amorphous indium zinc oxide with an atomic In:Zn ratio of 1:5, Zn atom (bonded to 4 O at 1.95 to 2.11 Å), sample 6, generated by quenching, no defect introduced | HSE06 on r²SCAN geometries (remark: such values missed their lab check; a learned potential made the glass) | quadrupole coupling C_Q of ⁶⁷Zn 36.0 MHz
amorphous gallium zinc oxide with an atomic Ga:Zn ratio of 1:5, Zn atom (bonded to 4 O; 3.95 Å from the defect) at interstitial H (charge +1; as a hydroxyl; nearest metals Zn at 2.4 Å, Zn at 2.4 Å, Zn at 2.5 Å, Zn at 2.6 Å and Zn at 2.8 Å) | LAK on r²SCAN geometries (remark: such values missed their lab check; a learned potential made the glass; includes a lasting rearrangement of the glass) | quadrupole coupling C_Q of ⁶⁷Zn 36.0 MHz
amorphous Ga-Zn oxide (Ga:Zn = 1:1), Zn atom (with a share of the trapped electrons; neighbours O at 1.95, 1.98 and 2.03 Å; nearest metal Zn at 2.48 Å; 2.08 Å from the defect) at an O vacancy (charge 0; the missing O was bonded to 1 Ga and 3 Zn; nearest metals Zn at 1.4 Å, Zn at 1.8 Å, Zn at 2.1 Å, Ga at 2.2 Å and Ga at 3.5 Å) | HSE06 on r²SCAN geometries (remark: such values missed their lab check; a learned potential made the glass) | quadrupole coupling C_Q of ⁶⁷Zn 23.2 MHz | field-gradient asymmetry η 0.63
amorphous indium zinc oxide with an atomic In:Zn ratio of 1:2, Zn atom (neighbours O at 1.87, 1.90, 2.02 and 2.23 Å; nearest metal Zn at 2.86 Å; 2.55 Å from the defect) at an O vacancy (charge +2; the missing O was bonded to 1 In and 3 Zn; nearest metals Zn at 1.8 Å, In at 2.5 Å, Zn at 2.5 Å, Zn at 2.6 Å and In at 3.3 Å) | LAK on r²SCAN geometries (remark: such values missed their lab check; a learned potential made the glass; includes a lasting rearrangement of the glass; the sign means little, as η is near 1) | quadrupole coupling C_Q of ⁶⁷Zn -34.2 MHz | field-gradient asymmetry η 0.98